Calculated properties

Ga vacancy near the amorphous Al₂O₃/amorphous InGaZnO₄ interface, distance from interface 1 into the amorphous InGaZnO₄: 0.4 Å / r²SCAN (remark: one site in one model; a metastable level in HSE06; the glass itself may hold the carrier; includes a wider rearrangement of the stack; the same calculation in HSE06 missed its lab check) / +1/0 trap level above the valence band edge of amorphous InGaZnO₄ 1.47 eV / 0/-1 trap level above the valence band edge of amorphous InGaZnO₄ 0.71 eV
oxygen-vacancy–nitrogen complex near the amorphous SiO₂/amorphous InGaZnO₄ interface (model no. 2), distance from interface 1 into the amorphous SiO₂: 0.4 Å / TASK (remark: one site in one model; the same calculation in HSE06 missed its lab check) / 0/-1 trap level above the valence band edge of amorphous InGaZnO₄ 0.51 eV